First-principles data

compound & space group & functional & result \\
\hline
C5H5N3OS & P21/c, No. 14 & r2SCAN+rVV10 & hull distance 269 meV/atom; cohesive energy of the solid 4.78 eV atom⁻¹; density 1.58 g/cc \\
ZnCo5Hf2B2 & P4/mbm, No. 127 & DFT-r2SCAN & average Hf Bader charge 1.66 e; average Co Bader charge -0.42 e; average Zn Bader charge 0.03 e; average B Bader charge -0.63 e \\
orthorhombic-I ZrO2 & - & r2SCAN shifted to the HSE06 gap & E_onset (direct absorption, α = 1/μm) 5.62 eV; theoretical blueshift of the absorption onset from the bandgap 0.24 eV; E_onset (direct absorption, α = 10/μm) 6.14 eV; α_dir(589 nm) 0.00 per μm; theoretical maximum power conversion efficiency of a 0.5 μm thick solar cell from direct absorption 0.0 % \\
Zr4Cu2C & Fd-3m & DFT-r2SCAN & average Zr Bader charge 1.22 e; average Cu Bader charge -1.35 e; average C Bader charge -2.20 e \\